Computed values

Formula; Space group; Method; abs. cross section per particle volume (small sphere in water, 400–700 nm) [μm²/μm³]; abs. cross section per particle volume (small sphere in water, 700–1350 nm) [μm²/μm³]
manganese iron cobalt antimonide (MnFeCoSb); F-43m; r2SCAN meta-GGA; 7.3; 6.9
indium iridium telluride (InIr4Te8); F-43m; r2SCAN+rVV10; 12; 4.7
Ta4CoNi intermetallic; I422; r2SCAN meta-GGA; 12; 3.6
Sr3Zn3Ga8; C2/m; r2SCAN meta-GGA; 14; 3.8
calcium yttrium gold selenide (CaYAuSe3); P21/m; r2SCAN meta-GGA; 4.4; 1.5
Mg4Ni2Ga3 intermetallic; C2/m; r2SCAN meta-GGA; 15; 4.6
ZrTiNb4 intermetallic; P2/m; r2SCAN meta-GGA; 15; 3.3
strontium rhodium silicide (SrRh2Si2); I4/mmm; r2SCAN meta-GGA; 18; 7.0
calcium cobalt platinum silicide (CaCoPt2Si2); Cmmm; r2SCAN meta-GGA; 20; 5.0
YRuZn intermetallic; Pnma; r2SCAN meta-GGA; 13; 4.0
strontium palladium silicide (SrPd5Si2); Immm; r2SCAN meta-GGA; 21; 5.5
Y3Au4Zn7; C2/m; r2SCAN meta-GGA; 20; 4.1
Sr3ZnAl3; C2/m; r2SCAN meta-GGA; 22; 6.6
titanium niobium arsenide (TiNbAs); Pnma; r2SCAN meta-GGA; 13; 4.5
Hf6TaSn intermetallic; Pm-3; r2SCAN meta-GGA; 16; 4.2
Pd3In8Ga; Pm-3m; r2SCAN meta-GGA; 11; 3.6